Crystal; Case; Method; Remark; Result
the reaction HCOOH* + Cl* → HCOO* + HCl* on Ru(0001); -; optB88-vdW//rev-vdW-DF2; the same calculation in rev-vdW-DF2 missed its lab check; activation barrier from the separately adsorbed reactants 0.89 eV
gaseous BFCl; name: chlorofluoroboron; CCSD(T)//ωB97X-D3(BJ); -; adiabatic ionization energy 7.86 eV
amorphous phase of ZrO₂; reaction Zr-O + H2 → Zr-H + H-O of one molecule with one Zr-O bond, averaged over 3 representative bonds; r²SCAN+rVV10; "barely checked against measurements; a learned potential made the glass; probably about 0.2 eV too low, to judge by coupled cluster on molecules; the search is unsure in glasses with a metal; at some sites the attacked bond doesn't fully break"; transition-state energy (relative to the free gas and the empty glass) 2.24 eV
cyclo-CH(CH₂CH₃)CH₂CH₂CH₂CH₂/CoAl(110) (Al/Co termination); -; optB88-vdW//rev-vdW-DF2; the same calculation in rev-vdW-DF2 missed its lab check on binding energies; "harmonic free energy of adsorption at 10 Pa (200 °C) 0.44 eV; harmonic free energy of adsorption at 10 Pa (300 °C) 0.71 eV; harmonic free energy of adsorption at 10 Pa (400 °C) 0.97 eV"
reaction of H₃O⁺(aq) with the SiO₂ model cluster Si(OH)₃-OSiH₃ that hydrolyzes the Si–O bond; 1 further explicit water, etchant at 1 mol/L, associative path; r²SCAN-D4/SMD//B3LYP-D4; "this method missed its lab check; in ωB97M-V/SMD it lies below a neighboring minimum, so is no barrier from that side; with so few waters the separated reactants lie too high, so the etchant seems too reactive"; "Gibbs energy of the first transition state relative to the separated reactants (Si-O forms and H transfer, 25 °C) 72.9 kJ/mol; Gibbs energy of the second transition state relative to the separated reactants (Si-O breaks and H transfer, 25 °C) 79.0 kJ/mol"
initially bare Al(110), after adsorbing 8.9 I per nm²; reaction HI(g) → I(surface) + 1/2 H2(g), 0.90 nm² cell; r²SCAN+rVV10; "this method missed its lab check; a rebuilt layer, which a real surface needn't reach"; mean reaction energy (from zero up to this coverage) -1.49 eV
amorphous indium gallium zinc oxide with an atomic ratio of In:Ga:Zn = 1:2:1; "O atom (bonded to 1 In, 1 Ga and 1 Zn; 3.00 Å from the defect) at an O vacancy (charge 0; the missing O was bonded to 1 Ga and 3 Zn; nearest metals Zn at 1.5 Å, Zn at 1.6 Å, Zn at 1.6 Å, Ga at 2.7 Å and In at 3.5 Å)"; DFT (r2SCAN); "not checked against measurements; a learned potential made the glass; with the core hole its sign may differ"; "initial-state O 1s binding-energy shift (relative to its element's mean in the defect-free film) 0.05 eV; initial-state O 1s binding-energy shift (relative to the same atom without the defect) -0.08 eV"
gas-phase DEA reaction CF₂BrI + e⁻ → CF₂Br + I⁻; -; r²SCAN-D4//ωB97X-D3(BJ); not checked against measurements; thermochemical threshold energy at 0 K -1.07 eV
Ru(CH₃C(CH₂)C(CH₂)CH₂)/RuAl(100) (Al-terminated); -; optB88-vdW//rev-vdW-DF2; the same calculation in rev-vdW-DF2 missed its lab check; formation energy (against Ru(s), CH4(g) and H2(g)) 5.02 eV
freestanding (111)-oriented Hf₀.₅Zr₀.₅O₂ thin film 5 cation layers thick, cut from the ferroelectric orthorhombic Pca2_1 phase; polar c axis, layer-by-layer Hf/Zr ordering, 3 adsorbed NH₃ per face per 45 Å² surface unit cell; r²SCAN+rVV10; not checked against measurements; "mean bond length of NH3 bound to 1 cation (at the polarization's negative face) 2.39 Å; mean Bader charge of NH3 bound to 1 cation (at the polarization's negative face) 0.03 e; mean bond length of O bound to 2 cations (at the polarization's negative face) 2.05 Å; mean Bader charge of O bound to 2 cations (at the polarization's negative face) -1.30 e; mean bond length of O bound to 3 cations (at the polarization's negative face) 2.13 Å; mean Bader charge of O bound to 3 cations (at the polarization's negative face) -1.33 e"
gas-phase ion-pair formation e⁻ + GeCl2(OMe2) → GeCl2⁻ + Me2O⁺ + e⁻; -; B2GP-PLYP-D3(BJ)//ωB97X-D3(BJ); not checked against measurements; thermochemical threshold energy at 0 K 9.12 eV
Ru(0001), with a quarter layer of O in hcp hollows (2×2) versus amorphous SiO2 with 4.1 OH per nm²; initial uptake of RuO4 with no inhibitor, under 10 Pa of precursor; transition-state theory on rev-vdW-DF2//r²SCAN+rVV10 (no better than guessing on published processes); "this method missed its lab check on sticking probabilities; first steps on ideal surfaces, not a film's selectivity; one patch of a glass that a learned potential made; the limits are for a further step that takes 1 s or no time; the slab has a lower form; this approach missed its lab check on selectivity; uptake on O-covered Ru may be too high"; "lower limit of log10 of the uptake rate on O-covered Ru over that on SiO2 (150 °C) 12.2; lower limit of log10 of the uptake rate on O-covered Ru over that on SiO2 (250 °C) 10.7; lower limit of log10 of the uptake rate on O-covered Ru over that on SiO2 (350 °C) 9.6; upper limit of log10 of the uptake rate on O-covered Ru over that on SiO2 (150 °C) 24.7; upper limit of log10 of the uptake rate on O-covered Ru over that on SiO2 (250 °C) 23.1; upper limit of log10 of the uptake rate on O-covered Ru over that on SiO2 (350 °C) 21.9"